Compound, Space group, Functional, Remark, Longitudinal acoustic velocity (polycrystalline average) [km/s], Shear sound speed (polycrystalline) [km/s], Elastic Debye temperature θD [K]
trigonal Hf2 Rh9 V1, No. 164, PBEsol, -, 5.866, 3.298, 450.4
FePd2Cu, P4/mmm, PBEsol, -, 5.146, 2.547, 360.9
cubic Au1 Ba1 Ca1 Sb1, No. 216, PET-OMAD-S (machine-learned potential), -, 2.857, 1.299, 141.1
orthorhombic Br3 Cs3 Cu1 Fr1, No. 38, PBEsol, -, 2.073, 1.115, 102.5
orthorhombic Ba6 Ca3 Mg2 Sr1, No. 44, PBEsol, -, 2.575, 1.464, 136.9
SrCaAuP, F-43m, MACE-MPA-0 (machine-learned potential), -, 3.267, 1.653, 187.9
monoclinic Ba3 Ra2 Se6 Sr1, No. 8, PBEsol, doubtful: it relaxed to a cell whose proportions differ from the given one's by over 8%, 3.530, 2.005, 202.4
tetragonal Bi1 Lu1 O8 V2, No. 119, r²SCAN, -, 5.679, 2.775, 388.9
rhombohedral Mo1 N3 Ta2, No. 155, PBEsol, -, 7.018, 4.040, 612.1
cubic Ag1 Cl6 Cs2 Rh1, No. 225, PET-OMat-S (machine-learned potential), -, 3.066, 1.449, 160.9
WTiSiGe3, Amm2, PBEsol, -, 6.154, 3.819, 510.9
cubic C1 In2 N1 Ti6, No. 225, r²SCAN, -, 6.404, 3.292, 445.6
orthorhombic Al3 As2 P1, No. 44, PBEsol, -, 6.347, 3.553, 419.8
tetragonal Ag2 Cu1 Fe1, No. 123, PBEsol, -, 4.572, 2.213, 306.2
orthorhombic Au4 Rh3 Ru1, No. 21, PBEsol, -, 4.425, 2.011, 272.7
IrRhPt4Al4, C2/m, PBEsol, -, 4.829, 2.506, 338.9